[DFT (LDA)] Ba2TiNbO6 (space group P4/mmm) (remark: doubtful: it includes the strain energy of another functional's geometry): energy of formation = -3.40 eV/atom
[SevenNet-l3i5 (machine-learned potential)] ZrV2W3 (space group Cmmm): energy of formation = 0.01 eV/atom
[DFT-PBE] ordered W0.5Mo0.5STe (space group P-6m2) (remark: doubtful: it includes the strain energy of another functional's geometry): energy of formation = -0.35 eV/atom
[TPSS] ordered Sn0.5Ge0.5 (space group P2/c): energy of formation = 0.08 eV/atom
[MACE-MPA-0 (machine-learned potential)] K6CTe (space group P-6m2): energy of formation = 0.22 eV/atom
[PET-OMAD-S (machine-learned potential)] Pb3ZnSnS5 (space group I4mm): energy of formation = -0.49 eV/atom
[SevenNet-0 (machine-learned potential)] Ba2SrTi3O9 (space group P4mm): energy of formation = -3.15 eV/atom
[PET-OMat-S (machine-learned potential)] SnSi4C5 (space group I-4): energy of formation = -0.03 eV/atom
[MACE-MPA-0 (machine-learned potential)] TiWAl2Co2 (space group Imm2): energy of formation = -0.33 eV/atom
[MACE-MPA-0 (machine-learned potential)] BaSnNb2O6 (space group P4/mmm): energy of formation = -2.45 eV/atom
[PBE+U] InFeF4 (space group C2/c): energy of formation = -2.45 eV/atom
[DFT-PBEsol] PbHfO2F2 (space group R3m) (remark: doubtful: it includes the strain energy of another functional's geometry): energy of formation = -2.88 eV/atom